Calculated properties

## orthorhombic Ti6AgBi (Amm2, orthorhombic)
DFT (r2SCAN) results
worst-axis resistivity scaling figure of merit ρ0 × λ: 49.2 ×10⁻¹⁶ Ω m²

## tetragonal SrMg9Ir2 (I4_1/amd, tetragonal)
DFT (r2SCAN) results
worst-axis resistivity scaling figure of merit ρ0 × λ: 27.7 ×10⁻¹⁶ Ω m²